Computed values

With PBEsol, we obtain for NO3Y3 (space group R-3m, #166) a static εr of 17.8.
Calculations on Ba2CaB2O6 (space group C2/m) with r2SCAN+D4 yield a static εr of 11.5.
With PBEsol, we obtain for In2N3Sc (space group P-3m1, #164) (-2.25% biaxial strain in the (0001) plane) (remark: doubtful) a static εr of 34.6.
Calculations on AlP (space group P42/mnm, #136) (-1.5% biaxial strain in the (100) plane) with PBEsol yield a static εr of 10.4. In the lab, unstrained AlP (zincblende, F-43m) shows a static permittivity of 9.8.
Calculations on STeTlY (space group C2/m, #12) with PBEsol yield a static εr of 24.9.
With PBEsol, we obtain for 2H β-CCuNS (+0.5% biaxial strain in the (10-10) plane) a static εr of 5.6.
Calculations on FrI2K (space group R-3m, #166) (+3% biaxial strain in the (0001) plane, other dimensions held) with PBEsol yield a static εr of 6.6.
With PBEsol, we obtain for C2SiTi (space group R3m, #160) a static εr of 20.0.
With PBEsol, we obtain for Rb4AuCl3 (space group Pm-3m) a static εr of 5.9.
With PBEsol, we obtain for Cl6CsLaNa2 (space group R3, #146) a static εr of 6.5.
Calculations on LaO8ScTa2 (space group C2, #5) with r2SCAN yield a static εr of 33.1.
Calculations on hexagonal La2O3 (space group P-3m1, #164) with r2SCAN yield a static εr of 26.1. Measurements on La2O3 (P-3m1) find a static permittivity of 30 (approximate value).
With PBEsol, we obtain for KNaPb2Br6 (space group R3) (+0.8% uniaxial strain along [1-100]) a static εr of 16.0.
Calculations on CuPN2 (space group I-42d) (-0.8% biaxial strain in the (110) plane) with r2SCAN+D3(BJ) yield a static εr of 10.1.
With PBEsol, we obtain for Zn4AsPN6 (space group Cm) a static εr of 11.1.
Calculations on LaPtSbO6 (space group P312) (+1.6% biaxial strain in the (0001) plane) with PBEsol yield a static εr of 14.3.
Calculations on AlCaGaS4 (space group P4/nbm, #125) with PBEsol yield a static εr of 10.8.
Calculations on NaGeP (space group R3m) with PBEsol yield a static εr of 14.4.
Calculations on CsAlSeS (space group Ama2) (+1% uniaxial strain along [001], other dimensions held) with PBEsol yield a static εr of 7.7.
With PBEsol, we obtain for ordered Si0.5Ge0.5 (space group P21, #4) (remark: doubtful) a static εr of 29.3.
Calculations on Y2ScCu3O6 (space group C2/m) with r2SCAN yield a static εr of 11.2.
With r2SCAN, we obtain for Cs4Au2PAs (space group Amm2) (remark: doubtful) a static εr of 13.8.
With PBEsol, we obtain for AgGaMg2Se4 (space group I-42m, #121) (+2.25% shear strain between [100] and [001]) a static εr of 9.0.
Calculations on Ga2SSi (space group I-42d, #122) (+1% uniaxial strain along [100]) with r2SCAN+D4 yield a static εr of 13.8.
With PBEsol, we obtain for Cs2TiIBr4Cl (space group I4mm) (remark: doubtful) a static εr of 9.3.
With LDA, we obtain for N2Si (space group Pa-3, #205) a static εr of 10.8.
Calculations on ClCs5F4 (space group C2/m, #12) (+1.12% shear strain between [100] and [010]) with PBEsol yield a static εr of 13.0.
Calculations on ordered Mg0.5Zn0.5S0.25Te0.75 (space group Pmm2, #25) (+3% uniaxial strain along [100]) with r2SCAN+D4 yield a static εr of 9.5.
With PBEsol+D3(BJ)-ATM, we obtain for CsRbTe (space group P4/nmm, #129) (+3% biaxial strain in the (001) plane) a static εr of 6.0.
With r2SCAN, we obtain for F2N2SiSr2 (space group P-3m1, #164) a static εr of 6.9.
With PBEsol, we obtain for Li2MgSe3SnTe (space group Cm, #8) (remark: doubtful) a static εr of 8.8.
Calculations on N4Sc2SnZn (space group I-4, #82) with PBEsol yield a static εr of 12.4.